{"compound": "the gas-phase dissociative ionization e⁻ + MnOCl2 → MnOCl + Cl⁺ + 2 e⁻", "method": "ωB97M-V//ωB97X-D3(BJ)", "remark": "not checked against measurements; spin-contaminated", "thermochemical threshold energy at 0 K [eV]": 15.68}
{"compound": "gas-phase ion-pair formation e⁻ + InMe2(tBu) → InMe(tBu)⁺ + CH3⁻ + e⁻", "method": "r2SCAN-D4//ωB97X-D3(BJ)", "remark": "not checked against measurements", "thermochemical threshold energy at 0 K [eV]": 8.17}
{"compound": "the gas-phase dissociative ionization e⁻ + TiCl3(NH2) → TiCl2(NH2)⁺ + Cl + 2 e⁻", "method": "ωB97M-V//ωB97X-D3(BJ)", "remark": "not checked against measurements", "thermochemical threshold energy at 0 K [eV]": 12.06}
{"compound": "gas-phase ion-pair formation e⁻ + BCl3(py) → BCl3⁻ + pyridine⁺ + e⁻", "system": "py: pyridine", "method": "ωB97M-V//ωB97X-D3(BJ)", "remark": "not checked against measurements", "thermochemical threshold energy at 0 K [eV]": 9.84}